First-principles data

According to r2SCAN with HSE06 band edges, Se at the N position (Se(N)) in α-N4Si3 (on the 6c site with 3 Si neighbours at a mean 1.73 Å) (remark: such peaks were too low in GaN; this method missed its lab check on levels) has an emission peak if radiative (hole capture at charge -1) of 2.58 eV. At the DD-r2SCAN + one-dimensional multiphonon theory with HSE06 coupling level, As on O's site in monoclinic HfO2 (P21/c) (on the O site with 3 Hf neighbours at a mean 2.08 Å, net spin 0 μB at charge +1 and 1 μB at charge 0) (remark: it has rearranged away from the named sites; a lower electronic state was found; one charge is never the lowest (negative U); from an extrapolated curve; near or past the s-wave limit, so it only shows fast capture; depends on where the coupling is taken; such values missed their lab check badly, and real capture can be far faster) shows a direct multiphonon capture cross-section at 300 K (electron capture at charge +1) of 4.8e-15 cm². According to transition-state theory on ωB97M-V, the gas-phase reaction Bi(iPr)3 → BiH(iPr)2 + propene (remark: not checked against measurements) has a log10 of the high-pressure rate constant in s⁻¹ (200 °C) of -12.4, a log10 of the high-pressure rate constant in s⁻¹ (300 °C) of -7.9 and a log10 of the high-pressure rate constant in s⁻¹ (400 °C) of -4.7. According to ωB97M(2)//PBE0-D3(BJ), the gas-phase reaction PbCl3 → PbCl2 + Cl has a bond dissociation enthalpy at 298 K of 97.7 kJ/mol. According to transition-state theory on r2SCAN+rVV10, the reaction Mo(PhEt)2 → Mo(PhEt)* + PhEt (Mo(PhEt)2 = bis(ethylbenzene)molybdenum) on methylated amorphous SiO2 (a model of SiOCH), with 2.8 Si-CH3 and 1.4 OH per nm² (1.45 nm² cell, gas at 10 Pa) (remark: this method missed its lab check on sticking probabilities; a higher saddle may lie on the way; a lower path may exist; an approximate top, which may be no true saddle; one patch of a glass that a learned potential made; the saddle covers only part of the step; the saddle may be that of another motion; the slab may have a lower form; with estimated vibrations) has a log10 of the net rate per site in s⁻¹, ignoring competing reactions (150 °C) of -24.8, a log10 of the net rate per site in s⁻¹, ignoring competing reactions (250 °C) of -19.8, a log10 of the net rate per site in s⁻¹, ignoring competing reactions (350 °C) of -16.4 and a log10 of the net rate per site in s⁻¹, ignoring competing reactions (450 °C) of -14.0. At the HSE06 on r2SCAN geometries level, an O atom (bonded to 2 In and 1 Zn; 3.01 Å from the defect) at an O vacancy (charge 0; the missing O was bonded to 2 In and 1 Zn; nearest metals In at 1.7 Å, Zn at 2.0 Å, In at 2.2 Å, In at 3.1 Å and Zn at 3.8 Å) in amorphous In-Zn oxide (In:Zn = 1:1) (remark: such values missed their lab check; a learned potential made the glass; the sign means little, as η is near 1) shows a quadrupole coupling C_Q of ¹⁷O of -4.74 MHz. At the optB88-vdW//r2SCAN+rVV10 level, the reaction O-H* + RuCp2 → O-Ru(C5H5)* + CpH (RuCp2 = bis(cyclopentadienyl)ruthenium) on native cobalt oxide, modelled as wurtzite CoO(0001) with 5.7 bridging OH/nm² (1.40 nm² cell) (remark: r2SCAN+rVV10 missed its lab check on barriers; this method nearly closes the oxide's gap) shows an activation barrier (from the adsorbed state) of 1.59 eV and a transition-state energy (relative to the separated reactants) of 0.82 eV. At the ωB97M-V/SMD//B3LYP-D4 with no outer waters level, the reaction [Zn(H2O)6]²⁺ + C3H6NO2⁻ ⇌ [Zn(C3H6NO2)(H2O)4]⁺ + 2 H2O in aqueous solution (ligand, in any protonation state: L-alaninate) (remark: this method missed its lab check; the method's mean absolute error on like measurements is 8.1 log units) shows a log10 of the binding constant at 25 °C of 12.9 and a standard Gibbs energy of reaction at 25 °C of -73.4 kJ/mol. According to r2SCAN+rVV10, the reaction [O]* + MoCl5 → Cl* + [O]MoCl4 at a full inhibitor layer of butanoic acid (bound by nPrCOOH → C4H7O* + O* + ½ H2; 3.9 per nm²) on clean (110) surface of molybdenum (1.54 nm² cell) (remark: not checked against measurements; the adsorbed precursor is ionized, so this holds only at about one per cell) has an activation barrier (from the adsorbed state) of 0.61 eV. According to transition-state theory on optB88-vdW//r2SCAN+rVV10, the reaction WCl5 → WCl3* + Cl* + Cl* (in which further bonds part too) on clean (0001) surface of ruthenium (1.01 nm² cell, gas at 10 Pa) (remark: r2SCAN+rVV10 missed its lab check on sticking probabilities) has a Arrhenius activation energy of the reaction from the adsorbed state (250 °C) of 0.17 eV, a log10 of the rate constant of the reaction from the adsorbed state in s⁻¹ (250 °C) of 11.1 and a log10 of the reaction probability per collision (250 °C) of 0.0. According to LAK on r2SCAN geometries, an O atom (neighbours Ga at 1.82 Å (which has 4 O), In at 2.02 Å (4 O), Zn at 2.02 Å (5 O); 2.89 Å from the defect) at interstitial H (charge -1; as H on metal; nearest metals Zn at 1.6 Å, In at 1.8 Å, In at 3.4 Å, In at 3.4 Å and Zn at 3.4 Å) in a-InGaZnO4 model prepared by cooling at 3 K/ps (remark: such values missed their lab check; a learned potential made the glass; usually not the lowest form at this charge; includes a lasting rearrangement of the glass; the sign means little, as η is near 1) has a quadrupole coupling C_Q of ¹⁷O of -3.95 MHz and a field-gradient asymmetry η of 0.92. At the rev-vdW-DF2 level, splitting of chemisorbed MoOBr into adsorbed MoBr and an oxygen adatom on Si-terminated Mo3Si(110) (remark: this method missed its lab check) shows an activation barrier from the adsorbed reactant of 0.88 eV. According to DFT-PBEsol, polar orthorhombic (Pca21) ZrO2 with Ge on 3.12% of the cation sites and Ti on 3.12% of the cation sites (stress-free, one quasi-random Zr30GeTiO64 cell) (remark: not checked against measurements) has a calculated band gap (counting any defect levels) of 3.0 eV. At the r2SCAN-D4/SMD//B3LYP-D4 with no outer waters level, [TiOF3(OH)]2- + HF = [TiOF4]2- + H2O (aqueous) (remark: not checked against measurements, and ωB97M-V/SMD's mean absolute error on binding constants is 8.1 log units) shows a log10 of the equilibrium constant at 25 °C of 11.5. According to r2SCAN+rVV10//rev-vdW-DF2, the dissociation of Co(CH3N(CH3)CH2CHN(CH3)CH3)* into Co* and CH3N(CH3)CH2CHN(CH3)CH3* on Si-terminated CoSi2(111) (remark: the same calculation in rev-vdW-DF2 missed its lab check) has an activation barrier from the adsorbed reactant of 0.78 eV. At the PBEsol + harmonic transition-state theory on rescaled r2SCAN geometries and vibrations level, Cl(i) migration in cubic AlMo3 (#223) (remark: not checked against measurements; most of the impurity would be trapped at vacancies, so a measured diffusivity would be lower) shows a log10 of the diffusivity in m²/s (100 °C) of -11.1, a log10 of the diffusivity in m²/s (400 °C) of -9.0, a log10 of the diffusivity in m²/s (800 °C) of -8.1, an activation energy of diffusion (Arrhenius slope at 400 °C) of 0.35 eV and a log10 of the diffusion prefactor D0 in m²/s (400 °C) of -6.4. According to B2GP-PLYP-D3(BJ)//ωB97X-D3(BJ), the dipolar dissociation (DD) of an isolated GaCl2(OCH2CF3) molecule by electron impact to give GaCl2⁻ and isomerized OCH2CF3⁺ (remark: not checked against measurements) has a thermochemical threshold energy at 0 K of 8.63 eV. According to RPBE//r2SCAN+rVV10, the reaction NH2* + H* → NH* + H2(g) (elimination from an adsorbed fragment; the group's H leaves with the other site's H) at two neighbouring top atoms (Al-NH2 and Al-H) on (0001) surface of AlN, hydrogen-terminated away from the reaction site (H on three top atoms in four, 1.00 nm² cell) (remark: not checked against measurements; the surface rearranged as it relaxed) has a reaction energy (to the separated products) of 0.62 eV, a reaction energy (to the adsorbed products, before desorption) of 0.52 eV and a desorption energy of the gaseous product of 0.10 eV. At the r2SCAN+rVV10 level, V_O defect in the interface region of a-HfO2 on a-InGaZn4O7 (2.7 Å into the amorphous InGaZn4O7 from interface 1, total charge 0, reaction: the O vacancy + H2 → 2 H on its cations) (remark: one path at one site in one model; may include a change elsewhere in the stack; a lower spin state wasn't relaxed; not checked against measurements) shows an energy of the transition state relative to the neutral site alone and H2 in the gas of 1.69 eV. According to optB86b-vdW, a stack of MoS2, MoS2 and WS2 (bottom to top) in AbA BcB CbC stacking (sites lettered from the bottom, anions in capitals, strained to a common lattice) (remark: not checked against measurements) has a valence band maximum relative to the vacuum above of -5.518 eV and a conduction band minimum relative to the vacuum above of -4.412 eV. At the scalar-relativistic MP2 level, a free pair of neutral barium and lanthanum atoms (lowest electronic state found, relative to the separate atoms) (remark: not checked against measurements) shows an interaction energy (2.6 Å apart) of 0.444 eV and an interaction energy (2.8 Å apart) of -0.090 eV. At the optB88-vdW//rev-vdW-DF2 level, the elementary step CH3CH2CH3* → CH3CH2CH2* + H* on the Ni-terminated (100) surface of δ-Ni2Si (axes b < a < c) (remark: not checked against measurements) shows a reaction energy (each species adsorbed separately) of 0.47 eV. According to r2SCAN+rVV10, the band of the Ge-H stretch of GeH bonded to three Ge (4 modes per cell) on OH/H-terminated Ge(100)-(2×1) (one of each per dimer, all OH on the same side of the dimer row) (1.3 nm² cell) has a harmonic wavenumber of the band's lowest mode of 2065 cm-1 and a harmonic wavenumber of the band's highest mode of 2072 cm-1. According to r2SCAN+rVV10, perovskite-phase SrHfO3 with Ca occupying 4 of the Sr sites in 8 formula units (one quasi-random cell, stress-free) (remark: not checked against measurements; the perovskite cell's tilts and polarity may come from its cation order) has an energy relative to 0.5 perovskite SrHfO3 + 0.5 perovskite CaHfO3 of 60.1 meV per formula unit.